First-principles data

r2SCAN-L predicts that TaVMoRu in P4mm (+0.5% biaxial strain in the (100) plane) has a near-Fermi-level density of states (DOS, window half-width ≈ 0.2 eV) of 0.426 states/eV per atom, a ⟨v_F⟩ of 3.643 10⁵ m/s, a strain energy E_s of 1.017 meV/atom and a mean in-plane stress (negative in compression) of 2.369 GPa.